Computed values

| formula | space group | case | method | remark | result |
|---|---|---|---|---|---|
| rhombohedral CoNbF6 | No. 148 | - | r2SCAN+U+rVV10 | the magnetic order is undecided | magnetic moment 0.0 Bohr magnetons per atom |
| orthorhombic NiCuAuSe | No. 71 | non-spin-polarized | r2SCAN+rVV10 | - | mean atomic volume 15 Å^3/atom |